Formula; Case; Method; Remark; Result
amorphous indium gallium zinc oxide with an atomic ratio of In:Ga:Zn = 2:1:1; "O atom (bonded to 1 In, 1 Ga and 1 Zn; 2.92 Å from the defect) at interstitial H (charge +1; as a hydroxyl; nearest metals Zn at 2.5 Å, In at 2.5 Å, In at 2.6 Å, Ga at 2.7 Å and In at 3.1 Å)"; r²SCAN; "not checked against measurements; a learned potential made the glass; without the cell's charged background, about 0.2 eV higher per unit of positive charge; with the core hole its sign may differ"; "ΔE_B(O 1s, initial state) with respect to the pristine-film O average 0.11 eV; initial-state ΔBE(O 1s) vs. the same atom without the defect 0.23 eV"
amorphous gallium zinc oxide with an atomic Ga:Zn ratio of 1:2; "O atom (bonded to 1 Ga and 3 Zn; 3.79 Å from the defect) at interstitial H (charge -1; as H on metal; nearest metals Ga at 1.6 Å, Zn at 1.8 Å, Zn at 2.8 Å, Ga at 2.9 Å and Ga at 2.9 Å)"; r²SCAN; "not checked against measurements; a learned potential made the glass; usually not the lowest form at this charge; without the cell's charged background, about 0.2 eV higher per unit of positive charge; with the core hole its sign may differ"; "ΔE_B(O 1s, initial state) with respect to the pristine-film O average -0.11 eV; initial-state ΔBE(O 1s) vs. the same atom without the defect -0.03 eV"
low-density a-InGaZnO4 model with ρ = 4.75 g·cm⁻³; "O atom (bonded to 1 Ga and 2 Zn; 3.46 Å from the defect) at an O vacancy (charge 0; the missing O was bonded to 2 In and 1 Zn; nearest metals Zn at 1.6 Å, In at 1.9 Å, In at 2.5 Å, Ga at 3.0 Å and Ga at 3.5 Å)"; r²SCAN; "not checked against measurements; a learned potential made the glass; with the core hole its sign may differ"; "ΔE_B(O 1s, initial state) with respect to the pristine-film O average -0.29 eV; initial-state ΔBE(O 1s) vs. the same atom without the defect -0.18 eV"
amorphous indium gallium zinc oxide with an atomic ratio of In:Ga:Zn = 2:1:2; "O atom (bonded to 2 Ga and 1 Zn; 3.78 Å from the defect) at interstitial H (charge -1; as H on metal; nearest metals Zn at 1.6 Å, In at 2.1 Å, Zn at 2.5 Å, Ga at 2.5 Å and Zn at 3.2 Å)"; r²SCAN; "not checked against measurements; a learned potential made the glass; usually not the lowest form at this charge; includes a lasting rearrangement of the glass; without the cell's charged background, about 0.2 eV higher per unit of positive charge; with the core hole its sign may differ"; "ΔE_B(O 1s, initial state) with respect to the pristine-film O average 0.18 eV; initial-state ΔBE(O 1s) vs. the same atom without the defect -0.25 eV"
amorphous In-Ga-Zn oxide (In:Ga:Zn = 1:3:2); "O atom (bonded to 1 In, 2 Ga and 1 Zn; 3.11 Å from the defect) at interstitial H (charge -1; as a hydroxyl; nearest metals Ga at 2.3 Å, Zn at 2.6 Å, Ga at 2.7 Å, Zn at 2.9 Å and Zn at 3.3 Å)"; r²SCAN; "not checked against measurements; a learned potential made the glass; metals trap two of the electrons, and in HSE06 such forms are almost never as stable as charge +1; without the cell's charged background, about 0.2 eV higher per unit of positive charge; with the core hole its sign may differ"; "ΔE_B(O 1s, initial state) with respect to the pristine-film O average 0.26 eV; initial-state ΔBE(O 1s) vs. the same atom without the defect 0.17 eV"
amorphous indium gallium zinc oxide with an atomic ratio of In:Ga:Zn = 4:2:3; "O atom (bonded to 2 In and 1 Zn; 2.96 Å from the defect) at interstitial H (charge +1; as a hydroxyl; nearest metals In at 2.7 Å, Ga at 2.7 Å, In at 2.8 Å, In at 2.8 Å and Ga at 3.2 Å)"; r²SCAN; "not checked against measurements; a learned potential made the glass; without the cell's charged background, about 0.2 eV higher per unit of positive charge; with the core hole its sign may differ"; "ΔE_B(O 1s, initial state) with respect to the pristine-film O average -0.03 eV; initial-state ΔBE(O 1s) vs. the same atom without the defect -0.13 eV"
amorphous indium gallium zinc oxide with an atomic ratio of In:Ga:Zn = 1:1:4; "O atom (bonded to 2 Ga and 1 Zn; 2.97 Å from the defect) at an O vacancy holding one H (charge -1; as H on metal; the missing O was bonded to 2 Ga and 1 Zn; nearest metals Ga at 1.8 Å, Zn at 1.9 Å, Ga at 2.7 Å, Ga at 3.1 Å and Ga at 3.4 Å)"; r²SCAN; "not checked against measurements; a learned potential made the glass; it may ionize in a larger cell; metals trap two of the electrons, and in HSE06 such forms are almost never as stable as charge +1; without the cell's charged background, about 0.2 eV higher per unit of positive charge; with the core hole its sign may differ"; "ΔE_B(O 1s, initial state) with respect to the pristine-film O average -0.19 eV; initial-state ΔBE(O 1s) vs. the same atom without the defect -0.14 eV"
amorphous In-Ga-Zn oxide (In:Ga:Zn = 1:1:2); "O atom (bonded to 1 Ga and 2 Zn; 3.45 Å from the defect) at an O vacancy holding one H (charge +1; as H on metal; the missing O was bonded to 1 In, 1 Ga and 2 Zn; nearest metals Zn at 2.0 Å, Zn at 2.0 Å, In at 2.2 Å, Ga at 2.5 Å and Zn at 3.4 Å)"; r²SCAN; "not checked against measurements; a learned potential made the glass; without the cell's charged background, about 0.2 eV higher per unit of positive charge; with the core hole its sign may differ"; "ΔE_B(O 1s, initial state) with respect to the pristine-film O average -0.20 eV; initial-state ΔBE(O 1s) vs. the same atom without the defect 0.04 eV"
amorphous indium gallium zinc oxide with an atomic ratio of In:Ga:Zn = 5:1:3; "O atom (bonded to 1 In, 1 Ga and 2 Zn; 2.56 Å from the defect) at an O vacancy (charge 0; the missing O was bonded to 3 In and 1 Ga; nearest metals In at 2.0 Å, In at 2.1 Å, In at 2.3 Å, Ga at 2.6 Å and In at 3.5 Å)"; r²SCAN; "not checked against measurements; a learned potential made the glass; it may ionize in a larger cell; with the core hole its sign may differ"; "ΔE_B(O 1s, initial state) with respect to the pristine-film O average 0.19 eV; initial-state ΔBE(O 1s) vs. the same atom without the defect 0.28 eV"
amorphous indium gallium zinc oxide with an atomic ratio of In:Ga:Zn = 5:1:6; "O atom (bonded to 1 In, 1 Ga and 2 Zn; 3.32 Å from the defect) at an O vacancy holding two H (charge +2; as one H on metal and a hydroxyl; the missing O was bonded to 1 In and 3 Zn; nearest metals Zn at 1.8 Å, In at 2.0 Å, Zn at 2.4 Å, Zn at 2.4 Å and In at 3.6 Å)"; r²SCAN; "not checked against measurements; a learned potential made the glass; includes a lasting rearrangement of the glass; without the cell's charged background, about 0.2 eV higher per unit of positive charge; with the core hole its sign may differ"; "ΔE_B(O 1s, initial state) with respect to the pristine-film O average 0.21 eV; initial-state ΔBE(O 1s) vs. the same atom without the defect 0.02 eV"
amorphous In-Ga-Zn oxide (In:Ga:Zn = 1:2:1); "O atom (bonded to 2 In, 1 Ga and 1 Zn; 3.00 Å from the defect) at an O vacancy holding two H (charge 0; as two H on metals; the missing O was bonded to 1 Ga and 3 Zn; nearest metals Zn at 1.7 Å, Zn at 1.9 Å, Zn at 1.9 Å, Ga at 2.4 Å and In at 3.5 Å)"; r²SCAN; "not checked against measurements; a learned potential made the glass; includes a lasting rearrangement of the glass; with the core hole its sign may differ"; "ΔE_B(O 1s, initial state) with respect to the pristine-film O average 0.22 eV; initial-state ΔBE(O 1s) vs. the same atom without the defect -0.08 eV"
amorphous indium gallium zinc oxide with an atomic ratio of In:Ga:Zn = 4:1:1; "O atom (bonded to 3 In; 2.82 Å from the defect) at an O vacancy holding one H (charge +1; as H on metal; the missing O was bonded to 3 In and 1 Ga; nearest metals In at 2.1 Å, Ga at 2.2 Å, In at 2.3 Å, In at 2.7 Å and Zn at 3.0 Å)"; r²SCAN; "not checked against measurements; a learned potential made the glass; without the cell's charged background, about 0.2 eV higher per unit of positive charge; with the core hole its sign may differ"; "ΔE_B(O 1s, initial state) with respect to the pristine-film O average 0.06 eV; initial-state ΔBE(O 1s) vs. the same atom without the defect 0.23 eV"
amorphous indium gallium zinc oxide with an atomic ratio of In:Ga:Zn = 3:2:1; O atom (neighbours Zn at 1.91 Å (which has 4 O), In at 2.16 Å (5 O), In at 2.24 Å (6 O), In at 2.33 Å (6 O)), pristine structure from quench run 2; r²SCAN; "not checked against measurements; a learned potential made the glass"; ΔE_B(O 1s, initial state) with respect to the pristine-film O average 0.10 eV
amorphous In-Ga-Zn oxide (In:Ga:Zn = 1:3:6); "O atom (bonded to 1 Ga and 3 Zn; 3.68 Å from the defect) at an O vacancy (charge 0; the missing O was bonded to 1 Ga and 2 Zn; nearest metals Zn at 1.6 Å, Ga at 1.6 Å, Zn at 2.2 Å, Zn at 2.6 Å and Ga at 3.3 Å)"; r²SCAN; "not checked against measurements; a learned potential made the glass; with the core hole its sign may differ"; "ΔE_B(O 1s, initial state) with respect to the pristine-film O average -0.03 eV; initial-state ΔBE(O 1s) vs. the same atom without the defect 0.14 eV"
amorphous In-Ga-Zn oxide (In:Ga:Zn = 2:1:3); "O atom (bonded to 3 In and 1 Zn; 3.72 Å from the defect) at interstitial H (charge +1; as a hydroxyl; nearest metals Ga at 2.4 Å, In at 2.6 Å, In at 2.7 Å, In at 2.8 Å and In at 3.1 Å)"; r²SCAN; "not checked against measurements; a learned potential made the glass; without the cell's charged background, about 0.2 eV higher per unit of positive charge; with the core hole its sign may differ"; "ΔE_B(O 1s, initial state) with respect to the pristine-film O average 0.33 eV; initial-state ΔBE(O 1s) vs. the same atom without the defect 0.06 eV"
pair of Ru(0001) electrodes separated by amorphous HfO2; model's only O atom bonded to two Hf and two Ru in the amorphous HfO2 in a stack; PBEsol on r2SCAN geometries; "atoms' shifts narrowly missed their lab check; one small model of the interface; the stack has a lower, rebuilt form; the shift's zero is unsure by a few tenths of an eV"; initial-state O 1s binding-energy shift (relative to the mean line 3 to 5.5 Å from the metal in the amorphous HfO2) 0.96 eV